{"formula": "Zr(NEtMe)4 adsorbed on bare α-Al2O3(0001)", "case": "0.73 intact molecules per nm²", "xc": "RPBE-D3//r2SCAN+rVV10", "remark": "not checked against measurements", "adsorption energy (negative if bound) [eV]": -5.71}
{"formula": "ZrCl4 adsorbed on Si(100)-(2×1), with one Cl on each dimer atom", "case": "coverage 0.85 per nm², intact", "xc": "HSE06-D3//r2SCAN+rVV10", "remark": "not checked against measurements", "adsorption energy (negative if bound) [eV]": -0.45}
{"formula": "BuNH2 adsorbed on bare α-MoO3(010)", "case": "0.77 intact molecules per nm²", "xc": "r2SCAN+rVV10", "adsorption energy (negative if bound) [eV]": -0.65}
{"formula": "TiCl4 adsorbed on bare InP(110)", "case": "coverage 0.68 per nm², intact", "xc": "ωB97M-V//r2SCAN+rVV10", "remark": "the same calculation in r2SCAN+rVV10 missed its lab check", "adsorption energy (negative if bound) [eV]": -1.28}
{"formula": "adsorbed methanol on the bare (110) surface of molybdenum", "case": "0.89 intact molecules per nm²", "xc": "r2SCAN+rVV10", "remark": "this method missed its lab check; at best metastable, as a reacted form is lower in r2SCAN+rVV10", "adsorption energy (negative if bound) [eV]": -0.97}
{"formula": "GaMe3 adsorbed on Ir(111), with a quarter layer of O in fcc hollows (2×2)", "case": "0.98 intact molecules per nm²", "xc": "rev-vdW-DF2", "remark": "not checked against measurements; at best metastable, as a reacted form is lower in r2SCAN+rVV10", "adsorption energy (negative if bound) [eV]": -0.72}
{"formula": "atomic I adsorbed on Ni(111)", "xc": "r2SCAN+rVV10//rev-vdW-DF2", "remark": "the same calculation in rev-vdW-DF2 missed its lab check", "adsorption energy (negative if bound) [eV]": -3.41, "formation energy (against HI(g) and H2(g)) [eV]": -2.32}
{"formula": "HN(CH3)2 on Ru(0001)", "xc": "rev-vdW-DF2", "remark": "this method missed its lab check", "adsorption energy (negative if bound) [eV]": -1.41, "formation energy (against CH4(g), NH3(g) and H2(g)) [eV]": 0.48}